Calculated properties

Compound & Symmetry & Functional & Result \\
\hline
SrMg2ReN4 & Pmn21 & DFT (r2SCAN) & cell volume per atom 14.7 Å³/atom \\
UIBr$_6$ & C2/m, monoclinic & r2SCAN+rVV10 & mean energy of the filled bromine 4p states measured from the valence band edge -1.81 eV \\
RuCuZnAl & Pmmm & DFT (r2SCAN) & mean net atomic charge of Ru from Bader analysis -1.60 e; mean net atomic charge of Cu from Bader analysis -0.46 e; mean net atomic charge of Zn from Bader analysis 0.22 e; mean net atomic charge of Al from Bader analysis 1.84 e \\
Sc$_2$TaPd$_9$ & P4/mmm, tetragonal & DFT (r2SCAN) & CIELAB lightness L* 83; colour parameter a* 1; CIELAB b* 1; CIELAB chroma C* 1 \\
C$_{18}$H$_{13}$BrO$_2$S & P2$_1$, monoclinic & r2SCAN+rVV10 shifted to the HSE06 gap & refractive index in the long-wavelength limit 2.05; high-frequency dielectric constant ε$_∞$ 4.19; refractive index at 589 nm 2.32; optical anisotropy Δn in the long-wavelength limit 0.797; birefringence at a wavelength of 589 nm 1.297; absorption threshold for vertical transitions at α = 1 μm⁻¹ 2.75 eV \\
Ca$_2$MgPd$_2$ & Immm, orthorhombic & DFT (r2SCAN) & first-neighbor distance r(Mg–Pd) 2.66 angstrom; first-neighbor distance r(Ca–Pd) 3.10 angstrom \\
Sm$_2$Cr$_2$Fe$_{15}$ & R$\bar{3}$m, rhombohedral & DFT (r2SCAN) & avg. Bader vol. (Sm) 17.4 Å³; avg. Bader vol. (Cr) 11.9 Å³; avg. Bader vol. (Fe) 13.7 Å³ \\
GeTa$_2$Te$_4$ & P2$_1$/c, monoclinic & hybrid DFT (HSE06) & theoretical energy band gap 0.13 eV \\